First-principles data

At the PBEsol level, Cu6Si (copper silicide) (R-3m) shows a volume of 11 Å³ per atom.
At the PET-MAD-S 1.6 (machine-learned potential) level, TaWZr2C4 (tantalum tungsten zirconium carbide) (R-3m) shows a bulk modulus of 246 GPa.
According to LDA, PbSnZn2Te4 (lead tin zinc telluride) (R3m) has a formation energy of -0.2 eV per atom.
At the HSE06 level, AgCuB2Se4 (I-4) shows a lattice constant a of 5.541 Å, a lattice constant c of 9.414 Å, a density of 5.848 g/cm³, a mean distance to the nearest neighbour of 2.190 Å, a shortest distance from Cu to its first shell of neighbours of 2.478 Å and a longest distance from Cu to its first shell of neighbours of 2.478 Å.